Calculated properties

1. (101) Al2 Co1 Mn1 surface in I4/mmm: r2SCAN work function 3.83 eV
2. (0001) Nb2 Te6 Zr1 surface in P-31m: r2SCAN+D4 surface energy 0.16 J/m²
3. As32 Be16 Pd1 Sn15 in P-4: r2SCAN formation energy -0.23 eV per atom
4. SrPd5Sn3 in Pnma: PBEsol bulk modulus 112 GPa
5. Ba5 Bi2 Pb1 in Cmcm: r2SCAN magnetic moment 0.00 μB per atom
6. O4 Sc1 Ta1 in Cmc21: HSE06 calculated least direct gap 5.21 eV, calculated band gap with spin-orbit coupling 5.15 eV
7. Be1 La3 S7 Sc1 in P63: HSE06 calculated band gap 2.01 eV
8. Li16Mn7TiTe8O48 in R3: r2SCAN+U volume 9.4 Å³ per atom
9. Al1 Au3 Pd4 in I4/mmm: r2SCAN magnetic moment 0.00 μB per atom
10. Sn1 Te2 Y3 in C2/c: r2SCAN volume 29.9 Å³ per atom
11. O9 Sr2 V3 in Cc: r2SCAN volume 13.2 Å³ per atom
12. PbHf2O5 in Cmmm, (001) surface: r2SCAN (remark: perhaps lowered by a distortion) surface energy 0.92 J/m²
13. Ag4 Ge2 Hg1 S7 in Cc, ion: Ag, by: vacancy, directions: 1: a learned potential (on structures that it relaxed and DFT didn't) migration barrier for Ag by vacancies along the easiest path, by a learned potential 0.42 eV
14. Ca3 Ga8 Zn3 in Immm: r2SCAN formation energy -0.41 eV per atom
15. Mg1 P2 Zn2 in P-3m1: r2SCAN+rVV10 density 4.22 g/cm³, energy above competing phases -35 meV/atom, cohesive energy 2.94 eV/atom
16. (110) C2 N4 Si1 surface in Pn-3m: r2SCAN+rVV10 surface energy 0.99 J/m²
17. Mn8 O48 Sc1 Te8 Y7 in P-1: r2SCAN+U density 5.42 g/cm³, energy above competing phases 7 meV/atom
18. Fe1 Re2 Sn1 in F-43m: r2SCAN volume 15.3 Å³ per atom
19. Ag1 Al3 As2 Te2 in P-4m2: HSE06 calculated band gap 1.57 eV
20. C1 Mg1 N2 in R-3m: r2SCAN, without spin-orbit coupling, over all directions electron effective mass 0.95 electron masses
21. Cr15 O88 Se1 Ta16 in R3m: r2SCAN+rVV10 density 5.09 g/cm³, energy above competing phases 3 meV/atom, cohesive energy 6.03 eV/atom
22. BiInO4 in Cmmm: HSE06 calculated least direct gap 0.73 eV
23. Ba1 Bi1 Hf7 O16 in P1: r2SCAN magnetic moment 0.04 μB per atom
24. O4 Rb4 Th1 in C2/m, F_O defect: a hydrogen-like model (on r2SCAN's band mass) (remark: a hydrogen-like estimate) dopant donor level below the conduction-band bottom 0.08 eV, defect's deepest level, from the nearer band edge 0.08 eV
25. Fe6 Ga6 Sm1 in Immm: r2SCAN volume 14.4 Å³ per atom
26. Ba24 Hf5 O36 Ru1 in P-3: r2SCAN (remark: the magnetic order is undecided) largest atomic moment 1.18 μB, magnetisation 0.02 T, lead of parallel spins over the best other order 0.0 meV per magnetic atom
27. VSe2 in P63/mmc: optB88-vdW (remark: the magnetic order is undecided) largest atomic moment 0.85 μB, magnetisation 0.00 T, size of the spin polarisation at Fermi level 0.00 %, lead of parallel spins over the best other order 0.0 meV per magnetic atom
28. Ca4Fe2O7 in Cmce: r2SCAN volume 12.5 Å³ per atom
29. Br1 I1 Pb1 in Pnma: r2SCAN+rVV10 density 6.81 g/cm³, energy above competing phases -2 meV/atom, cohesive energy 2.91 eV/atom
30. Ag1 In1 S5 Zn3 in P1: an optimally tuned hybrid (PBE-based, with a spin-orbit correction) calculated excess of the least direct gap over the band gap, by the optimally tuned hybrid 0.00 eV
31. Al6 Co5 in Immm: r2SCAN density 5.67 g/cm³, energy above competing phases 48 meV/atom, cohesive energy 4.56 eV/atom, states at Fermi level 0.31 per eV per atom
32. O12 Si5 Tl4 in C2/c: DD-r2SCANH with spin-orbit coupling calculated band gap 5.31 eV